Calculated properties

[GGA-PBEsol] scheelite-type lutetium orthovanadate (I41/a), uniaxial strain ε = +1.6% along [100]: calculated E_g^dir = 2.450 eV [expt.: unstrained LuVO4 (I41/amd): band gap = 3.8 eV (single crystal)]
[HSE] SiGe11 (C222): calculated E_g^dir = 1.079 eV